Calculated properties

- Au2BaSi (P63/mmc): MACE-MPA-0 (machine-learned potential) softest optical mode frequency at q = 0 (negative if unstable) -63.84 cm-1